GeMg3N3 (R-3) by hybrid DFT (HSE06) => V/N 13.3 Å³ per atom